Calculated properties

crystal & symmetry & system & method & density of states N(E) averaged over approximately E$_F$ ± 0.2 eV [states/eV per atom] & strain energy per atom [meV atom⁻¹] & mean in-plane normal stress in the tension-positive convention [GPa] \\
\hline
Ca2FeCo3Si2P2 & C2 & +2.4% biaxial strain in the (001) plane & PBEsol & 0.511 & 12.95 & 5.700 \\